Computed values

PBE+D3(BJ) predicts that a sheet of TaSSe [P21/m] (1 layer) has an energy of cleavage of 0.5 J/m².